DFT results

According to r2SCAN+rVV10, lone yttrium atom on a free-standing one-layer 1T-TiS₂ membrane with two S vacancies, one in each face and as near each other as possible (in its most strongly bound position) (remark: the spin state depends on the k-mesh) has a Hirshfeld moment on Y of 0.06 Bohr magnetons and a total spin moment M_tot of 5 Bohr magnetons.
According to r2SCAN+rVV10, one Y atom on free-standing monolayer 1H-MoS2 with a vacancy of one Mo and all its six S neighbours (at the transition state for passing through) (remark: the spin state depends on the k-mesh) has a Hirshfeld moment on Y of 0.08 Bohr magnetons and a total spin moment M_tot of 1 Bohr magnetons.
At the r2SCAN+rVV10 level, one Y atom on free-standing monolayer 1H-MoSe2 with one Mo vacancy (at its deepest site) (remark: the spin state depends on the k-mesh) shows a Hirshfeld moment on Y of 0.20 Bohr magnetons and a total spin moment M_tot of 3 Bohr magnetons.
At the r2SCAN+rVV10 level, a single Y adatom on suspended graphene containing a triple vacancy (saddle-point geometry for through-sheet diffusion) (remark: the spin state depends on the k-mesh) shows a Hirshfeld moment on Y of 0.06 Bohr magnetons and a total spin moment M_tot of 1 Bohr magnetons.